Calculated properties

## amorphous InGaZnO4, O vacancy holding two H (charge +1; as one H on metal and a hydroxyl; the missing O was bonded to 1 In and 2 Ga; nearest metals Ga at 2.0 Å, Ga at 2.2 Å, In at 2.3 Å, Zn at 2.9 Å and Zn at 3.0 Å)
HSE06 results
remark: not checked against measurements; a learned potential made the glass; it may ionize in a larger cell
E_q − ½(E_(q−1) + E_(q+1)) (> 0: charge state q never stable): 0.50 eV